First-principles data

Crystal; Symmetry; Method; Remark; Formation energy [eV per atom]
InGaC3N6; R3c, #161; PBE+D4; doubtful: it includes the strain energy of another functional's geometry; 0.0
Sr4Hf4Pb4BiAs; P1, #1; MS2; doubtful: it includes the strain energy of another functional's geometry; -0.4